First-principles data

| Compound | Case | Theory | Remark | Electronic density of states near the Fermi level (within about 0.4 eV) [states/eV per atom] |
|---|---|---|---|---|
| TaS₂ | two-dimensional structure | DFT (PBE) | doubtful | 0.448 |